Computed values

formula, symmetry, system, method, remark, result
isolated Ag adatom at a close-packed step edge of Ir(100), -, -, r²SCAN+rVV10, this method missed its lab check on metal adatoms, E_ads(step foot) relative to the gas-phase atom (negative = exothermic) -3.746 eV
Rh substituting for one Ti atom at a depth of 2.2 Å in Ti(0001), -, -, r²SCAN+rVV10 on rescaled rev-vdW-DF2 geometries, "the same calculation in rev-vdW-DF2 missed its lab check on pure metals; magnetic, but relaxed without spin", "E_f(Rh_Ti) with respect to solid Rh and Ti -1.02 eV; solute segregation energy (zero at the corresponding site 4.5 Å deep, negative where this site is more stable) 0.02 eV"
As on the Si site at the coincidence interface between tetragonal MoSi2(110) and Ta-terminated TaN(0001) in the WC structure, -, "one solute atom per 0.71 nm², with TaN strained 2.8% and 2.5% to fit a 4:9 surface-cell match at 0.1° rotation", RPBE, "not checked against measurements; an idealized interface, with no sites tried inside the TaN", "segregation energy at the most stable site, relative to a substitutional site in bulk MoSi2 (negative = favorable segregation) -0.16 eV"
rutile GeO2, P42/mnm, "Si on Ge's site next to Si on Ge's site, charge 0", r2SCAN, such values missed their lab check, "initial-state chemical shift of the oxygen 1s binding energy for one atom 3.4 Å from the centre of the defect, referenced to the perfect lattice -0.10 eV; initial-state chemical shift of the oxygen 1s binding energy for one atom 3.5 Å from the centre of the defect, referenced to the perfect lattice -0.14 eV; initial-state chemical shift of the germanium 2p binding energy for one atom 3.9 Å from the centre of the defect, referenced to the perfect lattice 0.06 eV; initial-state chemical shift of the germanium 2p binding energy for one atom 4.7 Å from the centre of the defect, referenced to the perfect lattice 0.09 eV"
single aluminum vacancy near the interface of fully strained Al0.5Ga0.5N on (0001)-oriented GaN, -, "1.0 Å into Al0.5Ga0.5N from interface 2, N-face GaN (000-1) / Al0.5Ga0.5N, 4-fold N coordination", TASK, one site in one model; the defect moves or rebonds away from this site; not converged with the cell's size; a broken-symmetry spin state; the same calculation in HSE06 missed its lab check, effective U for charge state +2 -0.76 eV
diamond-cubic Ge, "Fd-3m, no. 227", "pair made of the vacancy and F in an interstitial position, at the measured lattice, charge -1, spin 1, about Cs symmetry, nucleus: F with 1 Ge at 1.81 Å, part of the defect, 2.73 Å from the atom with the most spin", PBEsol on HSE06 geometries, the ground state is unsure; probably depends on the cell's size; not a gapped ground state in this method, N↑ − N↓ in the atom's Voronoi cell 0.041 electrons
a Si dangling bond (backed by three Si) with added H near the interface of HfSiO4 on Si(001), -, "0.7 Å into the Si from interface 1, the upper (001) face of Si against HfSiO4", HISS, one site in one model; a lower structure may be missing; the same calculation in HSE06 missed its lab check, "hydrogen binding energy (positive when bound, relative to the free atom) for a charge-conserving reaction at q = 0 3.48 eV; binding energy Eb with respect to a free H atom (EF at the Si VBM, Eb > 0 if bound) 3.24 eV; H binding energy with respect to the isolated atom, Fermi energy at the centre of the Si band gap (positive if binding is favourable) 3.48 eV; binding energy referenced to a single H atom in vacuum (n-type limit with EF at the Si CBM, positive for exothermic binding) 3.37 eV"
wurtzite AlN, P63mc, "Hg on Al's site, charge +1, spin 1, about Cs symmetry, nucleus: Al with 4 N at 1.87 to 1.92 Å, 1.92 Å from the atom with the most spin", DD-PBE0 on HSE06 geometries, -, ²⁷Al nuclear quadrupole coupling constant (NQCC) 6.50 MHz; N↑ − N↓ in the atom's Voronoi cell 0.001 electrons
orthorhombic Sb2Se3, Pnma, "Al on Sb's site, on the 4c site with 5 Se neighbours at a mean 2.84 Å", r²SCAN+rVV10 with HSE06 band edges, a further charge may be stable, only thermodynamically stable charge state 0.00 e
zinc-blende InP, "F-43m, no. 216", "pair made of a C-on-P substitution and a Cd-on-In substitution, charge -1, C3v symmetry, atom: the defect's C, with 3 In and 1 Cd as neighbours", r2SCAN, a nearby empty level may soften the modes too much; may depend on the cell's size and k-points, largest principal self-force constant with all other atoms frozen 11.9 eV/Å²; second-largest eigenvalue of the single-atom Hessian (all other atoms frozen) 11.9 eV/Å²; minimum principal value of the onsite force-constant tensor Φii (all other atoms clamped) 4.41 eV/Å²
h-BN, "P6_3/mmc, no. 194", "pair made of a Mg-on-B substitution and a N-on-B antisite defect, at the measured lattice, charge +2, spin 1/2, about C1 symmetry, nucleus: N with 2 B at 1.39 to 1.42 Å and 1 Mg at 1.94 Å, 2.66 Å from the atom with the most spin", HSE06, -, spin-up minus spin-down p occupation in the atom's PAW sphere 0.119 electrons
I(ads) on tetragonal MoSi2(112) with Si termination and 14.5 O(ads) per nm² already present, -, surface cell area 1.24 nm², RPBE//rev-vdW-DF2, the same calculation in rev-vdW-DF2 missed its lab check on clean surfaces; the surface itself rearranges; the layer rearranges into a lower form than its reference; the layer has a lower arrangement that the search missed; may include a further rebuilding of the surface, adsorption energy (negative values indicate binding) -3.29 eV; adsorption energy penalty vs. the clean surface (positive = weaker binding) -0.97 eV